Calculated properties

Task: estimate the r²SCAN result for La2Ni3AgGe4 (#115).
Answer: field gradient Vzz (La) 3.79 ×10²¹ V/m², field gradient's asymmetry (La) 0.35, quadrupole coupling size (La) 18.9 MHz, highest NQR line (La) 4.00 MHz, field gradient Vzz (Ag) -0.22 ×10²¹ V/m² and field gradient's asymmetry (Ag) 0.00

Task: estimate the r²SCAN+rVV10 result for Na2SiSe4 (#12).
Answer: field gradient Vzz (Si) -3.01 ×10²¹ V/m² and field gradient's asymmetry (Si) 0.26

Q: What does r²SCAN give for CuMoC2O4NH5 (#2)?
A: The field gradient Vzz (N) is -5.65 ×10²¹ V/m², the field gradient's asymmetry (N) is 0.38, the quadrupole coupling size (N) is 2.79 MHz, the highest NQR line (N) is 2.36 MHz, the field gradient Vzz (Cu) is -13.3 ×10²¹ V/m² and the field gradient's asymmetry (Cu) is 0.27.

Q: What does r²SCAN give for ordered TiMnRhGe0.5Si0.5 (#115)?
A: The field gradient Vzz (Ge) is 0.165 ×10²¹ V/m², the field gradient's asymmetry (Ge) is 0.00, the quadrupole coupling size (Ge) is 0.781 MHz, the highest NQR line (Ge) is 0.130 MHz, the field gradient Vzz (Si) is -0.038 ×10²¹ V/m² and the field gradient's asymmetry (Si) is 0.00.

Q: What does r²SCAN give for YTiSbO6 (#149)?
A: The field gradient Vzz (Y) is -1.67 ×10²¹ V/m², the field gradient's asymmetry (Y) is 0.00, the field gradient Vzz (Ti) is 1.72 ×10²¹ V/m², the field gradient's asymmetry (Ti) is 0.00, the quadrupole coupling size (Ti) is 10.3 MHz and the highest NQR line (Ti) is 2.21 MHz.

Task: estimate the r²SCAN result for Hf3Ge2 (P4/mbm).
Answer: field gradient Vzz (Ge) 7.02 ×10²¹ V/m², field gradient's asymmetry (Ge) 0.15, quadrupole coupling size (Ge) 33.3 MHz and highest NQR line (Ge) 5.53 MHz

Q: What does r²SCAN+rVV10 give for LaIn3Cl6 (#14)?
A: The field gradient Vzz (La) is 3.94 ×10²¹ V/m², the field gradient's asymmetry (La) is 0.93, the quadrupole coupling size (La) is 19.6 MHz and the highest NQR line (La) is 3.82 MHz.

Task: estimate the r²SCAN result for Sr2Pd4PtSn3 (#115).
Answer: field gradient Vzz (Sr) 1.39 ×10²¹ V/m², field gradient's asymmetry (Sr) 0.40, quadrupole coupling size (Sr) 10.2 MHz and highest NQR line (Sr) 1.68 MHz

Task: estimate the r²SCAN+U result for Cs3NiF7 (#127).
Answer: field gradient Vzz (Ni) -0.59 ×10²¹ V/m², field gradient's asymmetry (Ni) 0.35, quadrupole coupling size (Ni) 2.32 MHz and highest NQR line (Ni) 1.18 MHz

Task: estimate the r²SCAN+rVV10 result for CH3NH3SnCl3 (#6).
Answer: field gradient Vzz (C) 4.40 ×10²¹ V/m² and field gradient's asymmetry (C) 0.05

Task: estimate the r²SCAN result for Ti2Nb3Cu2 (#12).
Answer: field gradient Vzz (Ti) -0.21 ×10²¹ V/m², field gradient's asymmetry (Ti) 0.39, quadrupole coupling size (Ti) 1.24 MHz, highest NQR line (Ti) 0.262 MHz, field gradient Vzz (Cu) -1.81 ×10²¹ V/m² and field gradient's asymmetry (Cu) 0.95

Q: What does r²SCAN give for La2AgCuO2Se2 (P-4m2)?
A: The field gradient Vzz (Ag) is -1.06 ×10²¹ V/m², the field gradient's asymmetry (Ag) is 0.00, the field gradient Vzz (La) is 9.43 ×10²¹ V/m², the field gradient's asymmetry (La) is 0.01, the quadrupole coupling size (La) is 47.0 MHz and the highest NQR line (La) is 10.1 MHz.

Q: What does r²SCAN+rVV10 give for BaAu3As3 (#223)?
A: The field gradient Vzz (Ba) is 0.00 ×10²¹ V/m², the field gradient Vzz (As) is 9.78 ×10²¹ V/m², the field gradient's asymmetry (As) is 0.00, the quadrupole coupling size (As) is 73.5 MHz and the highest NQR line (As) is 36.8 MHz.

Q: What does r²SCAN give for SrAl2SnSi (#156)?
A: The field gradient Vzz (Si) is -1.65 ×10²¹ V/m² and the field gradient's asymmetry (Si) is 0.00.

Task: estimate the r²SCAN result for Ag3CuS2 (#1).
Answer: field gradient Vzz (Cu) -7.81 ×10²¹ V/m², field gradient's asymmetry (Cu) 0.06, quadrupole coupling size (Cu) 41.5 MHz and highest NQR line (Cu) 20.8 MHz

Task: estimate the r²SCAN+U result for Cu2Ge(PO4)2(OH)2·4H2O (#14).
Answer: field gradient Vzz (Cu) -19.4 ×10²¹ V/m², field gradient's asymmetry (Cu) 0.06, quadrupole coupling size (Cu) 103 MHz, highest NQR line (Cu) 51.7 MHz, field gradient Vzz (Ge) -7.93 ×10²¹ V/m² and field gradient's asymmetry (Ge) 0.47

Q: What does r²SCAN+rVV10 give for C3H10CdNO7P (Cc)?
A: The field gradient Vzz (P) is 1.13 ×10²¹ V/m² and the field gradient's asymmetry (P) is 0.89.

Task: estimate the r²SCAN result for Y3P2S (#71).
Answer: field gradient Vzz (P) -0.32 ×10²¹ V/m², field gradient's asymmetry (P) 0.99, field gradient Vzz (S) 0.69 ×10²¹ V/m², field gradient's asymmetry (S) 0.87, quadrupole coupling size (S) 1.15 MHz and highest NQR line (S) 0.646 MHz

Task: estimate the r²SCAN+rVV10 result for KCdScCl6 (#163).
Answer: field gradient Vzz (K) -0.41 ×10²¹ V/m², field gradient's asymmetry (K) 0.00, quadrupole coupling size (K) 0.593 MHz, highest NQR line (K) 0.296 MHz, field gradient Vzz (Cd) 0.87 ×10²¹ V/m² and field gradient's asymmetry (Cd) 0.00

Task: estimate the r²SCAN result for VMnFe4Si2 (#166).
Answer: field gradient Vzz (V) -0.59 ×10²¹ V/m², field gradient's asymmetry (V) 0.00, quadrupole coupling size (V) 0.742 MHz, highest NQR line (V) 0.159 MHz, field gradient Vzz (Mn) 0.73 ×10²¹ V/m² and field gradient's asymmetry (Mn) 0.00

Task: estimate the r²SCAN result for Mg2HfRh4Ga (#123).
Answer: field gradient Vzz (Ga) 0.52 ×10²¹ V/m², field gradient's asymmetry (Ga) 0.00, quadrupole coupling size (Ga) 2.16 MHz and highest NQR line (Ga) 1.08 MHz

Task: estimate the r²SCAN result for KTi5S8 (#12).
Answer: field gradient Vzz (K) 2.14 ×10²¹ V/m², field gradient's asymmetry (K) 0.49, quadrupole coupling size (K) 3.13 MHz and highest NQR line (K) 1.62 MHz

Q: What does r²SCAN+U+rVV10 give for Cs3TlMn2Cl8 (#164)?
A: The field gradient Vzz (Tl) is -7.46 ×10²¹ V/m², the field gradient's asymmetry (Tl) is 0.00, the field gradient Vzz (Mn) is -3.74 ×10²¹ V/m², the field gradient's asymmetry (Mn) is 0.00, the quadrupole coupling size (Mn) is 29.8 MHz and the highest NQR line (Mn) is 8.95 MHz.

Task: estimate the r²SCAN result for NaGaH3 (#14).
Answer: field gradient Vzz (Na) 0.38 ×10²¹ V/m², field gradient's asymmetry (Na) 0.59, quadrupole coupling size (Na) 0.966 MHz, highest NQR line (Na) 0.510 MHz, field gradient Vzz (Ga) -4.44 ×10²¹ V/m² and field gradient's asymmetry (Ga) 0.86

Task: estimate the r²SCAN+U result for Ag6MnF12 (#148).
Answer: field gradient Vzz (Ag) 2.48 ×10²¹ V/m², field gradient's asymmetry (Ag) 0.44, field gradient Vzz (Mn) 0.20 ×10²¹ V/m², field gradient's asymmetry (Mn) 0.00, quadrupole coupling size (Mn) 1.61 MHz and highest NQR line (Mn) 0.482 MHz

Task: estimate the r²SCAN+U result for Ni2Fe3Sn(PO4)6 (#146).
Answer: field gradient Vzz (Sn) 0.81 ×10²¹ V/m² and field gradient's asymmetry (Sn) 0.00

Q: What does r²SCAN give for KLiCuF6 (#12)?
A: The field gradient Vzz (K) is -1.73 ×10²¹ V/m², the field gradient's asymmetry (K) is 0.16, the quadrupole coupling size (K) is 2.53 MHz, the highest NQR line (K) is 1.27 MHz, the field gradient Vzz (Cu) is -3.69 ×10²¹ V/m² and the field gradient's asymmetry (Cu) is 0.01.

Task: estimate the r²SCAN result for MgIn2TiO6 (#146).
Answer: field gradient Vzz (Mg) 0.64 ×10²¹ V/m², field gradient's asymmetry (Mg) 0.00, quadrupole coupling size (Mg) 3.09 MHz, highest NQR line (Mg) 0.927 MHz, field gradient Vzz (Ti) 1.58 ×10²¹ V/m² and field gradient's asymmetry (Ti) 0.00

Task: estimate the r²SCAN+U+rVV10 result for Rb2Cu3PaCl12 (#12).
Answer: field gradient Vzz (Rb) 1.52 ×10²¹ V/m², field gradient's asymmetry (Rb) 0.07, quadrupole coupling size (Rb) 4.89 MHz and highest NQR line (Rb) 2.45 MHz

Q: What does r²SCAN give for Sc2Mn2Ge2C (I4/mmm)?
A: The field gradient Vzz (C) is 0.48 ×10²¹ V/m² and the field gradient's asymmetry (C) is 0.54.

Task: estimate the r²SCAN result for LaScMg6 (P4/mmm).
Answer: field gradient Vzz (La) -3.62 ×10²¹ V/m², field gradient's asymmetry (La) 0.00, quadrupole coupling size (La) 18.0 MHz, highest NQR line (La) 3.86 MHz, field gradient Vzz (Sc) -2.50 ×10²¹ V/m² and field gradient's asymmetry (Sc) 0.00

Task: estimate the r²SCAN+rVV10 result for CH3O4PZn (#148).
Answer: field gradient Vzz (Zn) 3.23 ×10²¹ V/m², field gradient's asymmetry (Zn) 0.58, quadrupole coupling size (Zn) 9.53 MHz, highest NQR line (Zn) 2.70 MHz, field gradient Vzz (C) 4.31 ×10²¹ V/m² and field gradient's asymmetry (C) 0.18